Simulation summary

Within MACE-MPA-0 (machine-learned potential), triclinic H4MgCdO4 [P1] is found to have an E_f of -1.5 eV/atom. Within WC, rhombohedral strontium hafnate (SrHfO3) [R-3c] is found to have a mean atomic volume of 13 Å³ per atom. Within HSE06, tetragonal ordered Mg0.75Zn0.25S [I-42m] (remark: doubtful: it includes the strain energy of another functional's geometry) is found to have an E_f of -1.4 eV/atom. Within PBEsol, monoclinic ordered La2Se2.5S0.5 [Pm] (remark: without LO-TO splitting) is found to have a maximum zone-center phonon frequency (no LO-TO splitting) of 280 cm⁻¹. ZrNbSe4 [P2/m] was studied in rVV10, where its compression modulus equals 40 GPa. Within PBEsol+DMFT, cubic RhAgCs2F6 [Fm-3m] is found to have a max. long-lived d moment (PM state) of 0.000 Bohr magnetons and a maximum instantaneous local moment of a d shell of 0.816 Bohr magnetons. tetragonal Co2SrB2N [I4/mmm] (pressure: 5 GPa) was studied in r²SCAN, where its a-axis lattice constant equals 3.577 Å, its lattice parameter c equals 10.02 Å, its theoretical density equals 6.250 g cm⁻³, its mean nearest-neighbor separation equals 1.836 Å and its average nearest-neighbor distance at the 4-coordinate Co site equals 2.080 Å. rhombohedral GaIn4PAs4 [R3m] was studied in HISS, where its calculated band gap E_g equals 0.9 eV.